Computed values

ZrNb2C2 in Immm, (100) surface, 6.4 Å film / HSE06 / work function 3.31 eV
AlAg₃ in P6̄m2, No. 187, (112̄0)-oriented surface, 7.2 Å slab / HISS (remark: doubtful: it includes the strain energy of another functional's geometry) / γ_surf 0.97 J m-2
ordered CdS₀.₅Te₀.₅ in Pmn2₁, No. 31, (100)-oriented surface, 6.5 Å slab / r2SCAN / IP 5.80 eV
Zn₂MgO₃ in P3̄m1, No. 164, neutral O-site vacancy (next to 6 Zn), supercell size: 24 atoms, reference: pure elements / r2SCAN / defect formation enthalpy ΔH_f 4.82 eV
PtBr₂I₂ in C2/m, No. 12, Se at the Br position, site fraction 1/10 / rVV10 / substitution energy E_sub 1.58 eV
AlPtTh in P31m, No. 157 / r2SCAN / near-Fermi-level density of states (DOS, window half-width ≈ 0.4 eV) 0.450 states/eV per atom
NbTiZr₂N₄ in P6̄m2, No. 187, (112̄0)-oriented surface, 7.6 Å slab / r2SCAN / work function 3.86 eV
Co2Cu5 in Immm, (100) surface, 3.7 Å film / r2SCAN+rVV10 / near-Fermi-level density of states (DOS, window half-width ≈ 0.2 eV) 0.413 states/eV per atom / maximum spin magnetic moment on a single atom 2.041 Bohr magnetons